Nb₃Co₄Zn (R-3m, #166), using the Cr₃Co₄Zn cell parameters
functional: PBEsol+DMFT
largest persistent d-electron local moment in the paramagnet: 0.306 Bohr magnetons
largest equal-time local magnetic moment of any d shell: 1.731 Bohr magnetons
mass enhancement m*/m: 1.375

LiCo2P2 (I4/mmm)
functional: PBEsol+DMFT
largest persistent d-electron local moment in the paramagnet: 0.130 Bohr magnetons
largest equal-time local magnetic moment of any d shell: 1.361 Bohr magnetons
mass enhancement m*/m: 1.294

ordered Ti₀.₂Zr₀.₈ (R-3m, #166)
functional: PBEsol+DMFT
largest persistent d-electron local moment in the paramagnet: 0.507 Bohr magnetons
largest equal-time local magnetic moment of any d shell: 1.709 Bohr magnetons
mass enhancement m*/m: 1.129

Zr2VFe3 (R-3m), at 12 GPa
functional: PBEsol+DMFT
largest persistent d-electron local moment in the paramagnet: 0.572 Bohr magnetons
largest equal-time local magnetic moment of any d shell: 1.883 Bohr magnetons
mass enhancement m*/m: 1.641